Calculated properties

* surface-hydroxylated m-HfO2(001) (7.6 OH_br/nm²), surface Hf atom (bonded to 6 O, and to O of the adsorbate; 1.1 Å below the adsorbate-free surface's top heavy atom) beside intact adsorbed MoO2Cl2, adsorbate coverage of 0.95 per nm²: HSE06 ΔSCF on r²SCAN+rVV10 geometries (remark: its lab check passed, but had no case like this; its calibration, in a metal, may not carry over; less sure for a transition metal in a compound) Hf 4f7/2 core-level binding energy (CLBE, from the surface's pre-adsorption vacuum level, aligned to one measured peak) 21.79 eV